| Compound | System | Theory | Remark | Quadrupole coupling C_Q of ¹⁷O [MHz] | Field-gradient asymmetry η |
|---|---|---|---|---|---|
| amorphous form of InGaZnO4 | O atom (bonded to 1 In, 1 Ga and 2 Zn; 3.99 Å from the defect) at an O vacancy holding one H (charge -1; as H on metal; the missing O was bonded to 2 In and 1 Zn; nearest metals In at 2.0 Å, In at 2.1 Å, Zn at 2.4 Å, Ga at 2.8 Å and Ga at 2.9 Å) | r²SCAN | such values missed their lab check; a learned potential made the glass; metals trap two of the electrons, and in HSE06 such forms are almost never as stable as charge +1 | -1.18 | 0.70 |